Computed values

Compound, Space group, Case, Method, Remark, Result
Zr3WN6, Cmc2_1, conduction-band electrons, r2SCAN + spin-orbit coupling, -, thermopower S with 1e+18 carriers/cm³ at 300 K -566 μV/K; thermopower S with 1e+19 carriers/cm³ at 300 K -369 μV/K; thermopower S with 1e+20 carriers/cm³ at 300 K -184 μV/K; thermopower S with 1e+21 carriers/cm³ at 300 K -64 μV/K
Li3AuS2, Ibam, p-type carriers, HSE06 + spin-orbit coupling, -, thermopower S with 1e+18 carriers/cm³ at 300 K 432 μV/K; thermopower S with 1e+19 carriers/cm³ at 300 K 241 μV/K; thermopower S with 1e+20 carriers/cm³ at 300 K 107 μV/K; thermopower S with 1e+21 carriers/cm³ at 300 K 41 μV/K
Ba3(BO3)As, P63/mmc, electrons, HSE06 + spin-orbit coupling, -, thermopower S with 1e+18 carriers/cm³ at 300 K -574 μV/K; thermopower S with 1e+19 carriers/cm³ at 300 K -377 μV/K; thermopower S with 1e+20 carriers/cm³ at 300 K -189 μV/K; thermopower S with 1e+21 carriers/cm³ at 300 K -79 μV/K
Sc2(SeO3)2(SeO4), P2_1/c, conduction-band electrons, HSE06, -, thermopower S with 1e+18 carriers/cm³ at 300 K -700 μV/K; thermopower S with 1e+19 carriers/cm³ at 300 K -501 μV/K; thermopower S with 1e+20 carriers/cm³ at 300 K -305 μV/K; thermopower S with 1e+21 carriers/cm³ at 300 K -118 μV/K
Ca2W3O8, Cm, conduction-band electrons, r2SCAN+U + spin-orbit coupling, -, thermopower S with 1e+18 carriers/cm³ at 300 K -757 μV/K; thermopower S with 1e+19 carriers/cm³ at 300 K -559 μV/K; thermopower S with 1e+20 carriers/cm³ at 300 K -361 μV/K; thermopower S with 1e+21 carriers/cm³ at 300 K -166 μV/K
Ag3AsS4, Pmn2_1, conduction-band electrons, r2SCAN + spin-orbit coupling, "The undoped crystal's own electrons and holes change the coefficient by 10 μV/K or more up to 10¹⁸ per cm³ at 900 K, and the second set's often at heavier doping and lower temperature too. Those values hang on the gap, and on giving electrons and holes the same relaxation time. r2SCAN usually makes a gap too narrow. HSE06 gives these bands a gap of 1.56 eV", thermopower S with 1e+18 carriers/cm³ at 300 K -276 μV/K; thermopower S with 1e+19 carriers/cm³ at 300 K -111 μV/K; thermopower S with 1e+20 carriers/cm³ at 300 K -33 μV/K
InS, P-6m2, conduction-band electrons, HSE06 + spin-orbit coupling, -, thermopower S with 1e+18 carriers/cm³ at 300 K -279 μV/K; thermopower S with 1e+19 carriers/cm³ at 300 K -110 μV/K; thermopower S with 1e+20 carriers/cm³ at 300 K -30 μV/K
rocksalt LaN, -, p-type carriers, r2SCAN + spin-orbit coupling, "The undoped crystal's own electrons and holes change the coefficient by 10 μV/K or more up to 10¹⁹ per cm³ at 300 K, up to 10²⁰ at 600 K and up to 10²⁰ at 900 K, and the second set's often at heavier doping and lower temperature too. Those values, of which some even have their sign reversed, hang on the gap, and on giving electrons and holes the same relaxation time. r2SCAN usually makes a gap too narrow. HSE06 gives these bands a gap of 0.65 eV", thermopower S with 1e+18 carriers/cm³ at 300 K -75 μV/K; thermopower S with 1e+19 carriers/cm³ at 300 K 252 μV/K; thermopower S with 1e+20 carriers/cm³ at 300 K 178 μV/K; thermopower S with 1e+21 carriers/cm³ at 300 K 69 μV/K
RhAsS4, C2/m, p-type carriers, HSE06 + spin-orbit coupling, -, thermopower S with 1e+18 carriers/cm³ at 300 K 608 μV/K; thermopower S with 1e+19 carriers/cm³ at 300 K 410 μV/K; thermopower S with 1e+20 carriers/cm³ at 300 K 218 μV/K; thermopower S with 1e+21 carriers/cm³ at 300 K 71 μV/K
Sr2Bi3, Pnna, p-type carriers, HSE06 + spin-orbit coupling, -, thermopower S with 1e+18 carriers/cm³ at 300 K -6 μV/K; thermopower S with 1e+19 carriers/cm³ at 300 K -6 μV/K; thermopower S with 1e+20 carriers/cm³ at 300 K -6 μV/K; thermopower S with 1e+21 carriers/cm³ at 300 K -3 μV/K
SrGeF6, R-3, electrons, r2SCAN + spin-orbit coupling, -, thermopower S with 1e+18 carriers/cm³ at 300 K -435 μV/K; thermopower S with 1e+19 carriers/cm³ at 300 K -242 μV/K; thermopower S with 1e+20 carriers/cm³ at 300 K -85 μV/K
Bi2Te3, C2/m, p-type carriers, HSE06 + spin-orbit coupling, -, thermopower S with 1e+18 carriers/cm³ at 300 K 208 μV/K; thermopower S with 1e+19 carriers/cm³ at 300 K 248 μV/K; thermopower S with 1e+20 carriers/cm³ at 300 K 119 μV/K; thermopower S with 1e+21 carriers/cm³ at 300 K 36 μV/K
Hf2ZrSe6, C2/m, conduction-band electrons, r2SCAN + spin-orbit coupling, "The undoped crystal's own electrons and holes change the coefficient by 10 μV/K or more up to 10¹⁸ per cm³ at 600 K and up to 10¹⁹ at 900 K, and the second set's often at heavier doping and lower temperature too. Those values hang on the gap, and on giving electrons and holes the same relaxation time. r2SCAN usually makes a gap too narrow. HSE06 gives these bands a gap of 0.77 eV", thermopower S with 1e+18 carriers/cm³ at 300 K -535 μV/K; thermopower S with 1e+19 carriers/cm³ at 300 K -340 μV/K; thermopower S with 1e+20 carriers/cm³ at 300 K -160 μV/K; thermopower S with 1e+21 carriers/cm³ at 300 K -42 μV/K
BaPt(SO4)2, C2/m, conduction-band electrons, HSE06 + spin-orbit coupling, -, thermopower S with 1e+18 carriers/cm³ at 300 K -730 μV/K; thermopower S with 1e+19 carriers/cm³ at 300 K -532 μV/K; thermopower S with 1e+20 carriers/cm³ at 300 K -332 μV/K; thermopower S with 1e+21 carriers/cm³ at 300 K -122 μV/K
MgTa2S4, Imm2, p-type carriers, HSE06 + spin-orbit coupling, -, thermopower S with 1e+18 carriers/cm³ at 300 K 418 μV/K; thermopower S with 1e+19 carriers/cm³ at 300 K 226 μV/K; thermopower S with 1e+20 carriers/cm³ at 300 K 80 μV/K; thermopower S with 1e+21 carriers/cm³ at 300 K 29 μV/K
Ag2CdSnSeS3, Cm, holes, HSE06 + spin-orbit coupling, -, thermopower S with 1e+18 carriers/cm³ at 300 K 496 μV/K; thermopower S with 1e+19 carriers/cm³ at 300 K 302 μV/K; thermopower S with 1e+20 carriers/cm³ at 300 K 142 μV/K; thermopower S with 1e+21 carriers/cm³ at 300 K 74 μV/K